crystal & symmetry & case & theory & C$_{Q}$(⁶⁷Zn) [MHz] & Voronoi atomic spin population ρ [electrons] \\
\hline
wurtzite ZnO & P63mc & Pd on Zn's site, charge +1, spin 3/2, about C3v symmetry, nucleus: Zn with 4 O at 1.96 to 2.01 Å, 3.29 Å from the atom with the most spin, mean of 3 alike & PBEsol on HSE06 geometries & 9.19 & 0.009 \\